Simulation summary

DFT (r2SCAN) gives AgPd3 (Pm-3m) (remark: doubtful: it includes the strain energy of another functional's geometry) a mixing enthalpy (reference states: Ag and Pd, both in space group Fm-3m) of -31.26 meV/atom.
DFT-PBE predicts that a (100) slab of W2MoSi6 (Fmmm) (6.8 Å slab) has a surface energy γ of 2.23 J/m2.
DFT-PBE predicts that a (001) slab of B1 LiCl (10.3 Å slab) has an E_vac − E_CBM of 1.26 eV.
PET-MAD-S 1.6 (machine-learned potential) gives SnSeS (Imma) an E_form of -0.46 eV atom⁻¹.
DFT-PBE predicts that a (100) slab of TaWO4 (Cmmm) (10.5 Å slab) has a mean density of states in a window of roughly ±0.2 eV centred on EF of 0.462 states/eV per atom.
HSE06@PBE gives a (100) slab of GaPO4 (I-4) (7.5 Å slab) an E_vac − E_CBM of 4.97 eV.
DFT-PBE predicts that neutral W(S) in a sheet of WS2 (36-atom supercell, W-rich conditions) (remark: doubtful: it includes the strain energy of another functional's geometry) has an E_form of 5.50 eV.
DFT (LDA) gives ordered MgS0.5Te0.5 (Pmn21) a V/N of 27.2 Å³ per atom.
DFT-PBE predicts that a (11-20) slab of HfSiC2 (R3m) (6.6 Å slab) has an E_vac − E_CBM of 2.99 eV.
DFT-PBE predicts that the (101) surface of NbS2 (P42/mnm) (8.7 Å film) has an electron work function of 5.31 eV.
RPBE gives PtAu2Ga3 (C2) (remark: doubtful: the k-mesh, or the interpolation on it, may be too coarse) a mean density of states in a window of roughly ±0.4 eV centred on EF of 0.281 states/eV per atom.
DFT-PBEsol gives neutral V(Mg) (3-fold site) in Mg2AsBr (R3m) (28-atom host supercell) (remark: doubtful) a cell spin magnetic moment of 0.222 Bohr magnetons and a highest spin moment of any atom of 0.024 Bohr magnetons.
r2SCAN+D3(BJ) gives neutral V(O) (site 2 of 3) in PdNb2O3S3 (Cm) (27-site supercell, all Δμ = 0 relative to the elemental phases) an E_form of 3.11 eV.
DFT-PBE predicts that a (010) slab of ordered CdSe0.2Te0.8 (R3m) (4.5 Å slab) has an ionization potential (IP) of 5.31 eV.
DFT (r2SCAN) predicts that Ge(Al) in In2Ga2AlSb5 (R3m) (substituted fraction x = 1/4) has a cell parameter a of 4.486 Å, a cell length c of 54.57 Å, an avg. dopant–NN distance (4 neighbors) of 2.744 Å and a ΔV/V (per-atom volumes) of 0.551 %.
DFT-PBEsol gives a (100) slab of PtNiAl2 (P21) (14.2 Å slab) an average nearest-neighbor distance of 2.456 Å, a film thickness measured between the outermost atomic centers of 12.43 Å and a shortest interatomic distance of 2.422 Å.